{"compound": "YHg2", "space_group": "#191", "method": "r2SCAN meta-GGA", "energy of formation [eV/atom]": -0.49}
{"compound": "GeBr2", "space_group": "#58", "method": "r2SCAN meta-GGA", "hole mass in the heaviest direction [mₑ]": 0.60, "density-of-states mass of the holes [mₑ]": 0.88, "holes' distance to the next band at their edge [eV]": 1.40, "holes' least distance to the next band, among the states near their edge [eV]": 1.23}
{"compound": "Ta2CS", "space_group": "#194", "method": "r2SCAN meta-GGA", "volume [Å³/atom]": 13.7}
{"compound": "Ba2CeTiO6", "space_group": "#12", "method": "r2SCAN meta-GGA", "density [g/cm³]": 6.23, "energy above competing phases [meV/atom]": 12, "cohesive energy [eV/atom]": 6.38}